[r2SCAN] CaMn2As2(11-21) (P-3m1, no. 164), Mn termination above As, from the bulk band edges: E_vac − E_VBM = 4.18 eV
[HSE06] KErTe2(10-14) (R-3m, no. 166), Te termination above KEr, from the bulk band edges (remark: 4f levels left out): E_vac − E_VBM = 4.85 eV